First-principles data

Within revPBE+D3, AuAgLi<sub>7</sub>N<sub>3</sub> (space group R3m) (remark: doubtful: it includes the strain energy of another functional's geometry) is found to have a mixing energy relative to Li<sub>7</sub>Ag<sub>2</sub>N<sub>3</sub> and Li<sub>7</sub>Au<sub>2</sub>N<sub>3</sub> in the R-3m structure of -1.778 meV per atom.